## Nb3V3AlSn in R3
DFT (r2SCAN) results
a-axis length: 7.259 angstrom
c-axis lattice parameter: 8.574 angstrom
density ρ: 7.351 g/cm^3
average nearest-neighbor distance: 2.539 angstrom

## PbSi4C5 in R3m
DFT (PBEsol) results
B0: 186 GPa

## Zr8CoNi3 in P422
LAK results
near-Fermi-level density of states (DOS, window half-width ≈ 0.4 eV): 1.056 states/eV per atom

## CdGe₂O₂Br₂ in C2/m, No. 12
DD-RSH-CAM results
computed electronic band gap: 3.84 eV

## ZnHgSSe in P3m1, No. 156
WC results
computed electronic band gap: 0.00 eV

## Zr4GaSi in I422
DFT (r2SCAN) results
remark: without LO-TO splitting
maximum zone-center phonon frequency (no LO-TO splitting): 308 cm-1

## Nb2V3Al in R-3m
DFT (r2SCAN) results
ρλ figure of merit for c-axis transport: 10.85 10⁻¹⁶ Ω m²

## Lu₂MgSiO₆ in R3̄, No. 148
DFT (r2SCAN) results
density ρ: 8.210 g/cm^3
average nearest-neighbor distance: 1.889 angstrom
a-axis length: 5.282 angstrom
c-axis lattice parameter: 12.52 angstrom
Lu-site bond length averaged over the 3 nearest neighbours: 2.184 angstrom

## Ti₅Mg in P6̄m2, No. 187, P = 10 GPa
r2SCAN+D3(BJ)-ATM results
mean atomic volume: 16.3 Å3/atom

## cobalt distannide (CoSn₂) in I4/mcm, No. 140
OFR2 results
near-Fermi-level density of states (DOS, window half-width ≈ 0.2 eV): 0.491 states/eV per atom

## Be₇HgS₅Se₃ in P3m1, No. 156
DFT (PBEsol) results
C13: 40.91 GPa
C33: 190.6 GPa
C44: 42.66 GPa
VRH Poisson's ratio: 0.250
vL (polycrystal): 5.960 km/s
polycrystalline transverse sound velocity: 3.440 km/s

## SrPtGa in P-6m2
DFT (PBEsol) results
computed electronic band gap: 0.00 eV

## NaCP in Cc, No. 9
hybrid DFT (HSE06) results
mean atomic volume: 24.0 Å3/atom

## Pt₂OsV in P4/mmm, No. 123
MS0 results
remark: doubtful: it includes the strain energy of another functional's geometry
formation energy: -0.44 eV atom⁻¹

## Al₄BP₅ in R3m, No. 160
GFN1-xTB (tight binding) results
lowest zone-centre optic mode frequency (negative when imaginary): 67.11 cm-1

## Ag₃P₁₁ in Cm, No. 8
TM results
computed minimum direct band gap: 1.236 eV